First-principles data

Formula, Space group, Theory, Wavenumber of the highest-lying longitudinal polar phonon [cm^-1]
Ag3CuIn4Te8, #81, r2SCAN and r2SCAN+rVV10, 180
Cu2CdGeSe2S2, #5, r2SCAN meta-GGA, 368
MgGaAlTe3Se, #1, r2SCAN and r2SCAN+rVV10, 357
ReTeS, #216, r2SCAN meta-GGA, 449
SnO, Pca21, r2SCAN and r2SCAN+rVV10, 607
Ni2MnF6, P-31m, r2SCAN+U and HSE06, 517
yttrium oxide carbodiimide, #164, r2SCAN meta-GGA, 2229
AgScV2O7, #5, r2SCAN meta-GGA, 971
LiLa(CO3)2, C2/c, r2SCAN meta-GGA, 1636
SrWON2, #29, r2SCAN meta-GGA, 1032
lithium orthothiostannate, #62, r2SCAN meta-GGA, 475
Sr2Mn2SnO8, #12, r2SCAN+U and HSE06, 695
La3AlS6, #36, r2SCAN and r2SCAN+rVV10, 467
KCu(CO3)F, #26, r2SCAN and HSE06, 1592
Ba6Fe8S15, #87, r2SCAN and PBEsol+U, 386
ordered Mg0.5Cd0.5S, #160, r2SCAN meta-GGA, 395